{"formula": "antipolar Pbca HfO2 (100) slab in vacuum (6 cation layers)", "case": "indexed on a 10.0 × 5.2 × 5.0 Å cell, with 3 H2O taken up on each face per 26 Å² cell", "xc": "r²SCAN+rVV10", "remark": "not checked against measurements", "effective coordination number in cation layer 1 (counted from the surface, mean of both faces)": 6.8, "effective coordination number in cation layer 2 (counted from the surface, mean of both faces)": 6.9, "effective coordination number in cation layer 3 (counted from the surface, mean of both faces)": 6.9}
{"formula": "suspended 6-cation-layer-thick TiO2 membrane cut parallel to the (112) plane of anatase (I41/amd)", "case": "with 1 × (O replaced by 2 Cl) on each face per 29 Å² cell", "xc": "r²SCAN+rVV10", "remark": "not checked against measurements", "effective coordination number in cation layer 1 (counted from the surface, mean of both faces)": 4.9, "effective coordination number in cation layer 2 (counted from the surface, mean of both faces)": 5.9, "effective coordination number in cation layer 3 (counted from the surface, mean of both faces)": 5.9}
{"formula": "vacuum-separated ZrO2 (101) slab containing 5 cation planes and constructed from the tetragonal structure (space group P42/nmc)", "case": "indexed on a 3.6 × 3.6 × 5.2 Å cell, with 4 × (O added as a peroxide) on each face per 45 Å² cell", "xc": "r²SCAN+rVV10", "remark": "not checked against measurements", "effective coordination number in cation layer 1 (counted from the face with the higher vacuum level)": 7.5, "effective coordination number in cation layer 2 (counted from the face with the higher vacuum level)": 6.2, "effective coordination number in cation layer 3 (counted from the face with the higher vacuum level)": 6.5, "effective coordination number in cation layer 4 (counted from the face with the higher vacuum level)": 6.1, "effective coordination number in cation layer 5 (counted from the face with the higher vacuum level)": 7.6}
{"formula": "a free-standing (001) film of 3 cation layers cut from polar orthorhombic (Pca21) Hf0.5Zr0.5O2", "case": "polar axis c, Hf and Zr in alternate planes, with 1 × (OH⁻ added on the positive face and H⁺ added on the negative face) per 26 Å² cell", "xc": "r²SCAN+rVV10", "remark": "not checked against measurements", "effective coordination number in cation layer 1 (counted from the polarization's positive face)": 5.6, "effective coordination number in cation layer 2 (counted from the polarization's positive face)": 6.6, "effective coordination number in cation layer 3 (counted from the polarization's positive face)": 5.8}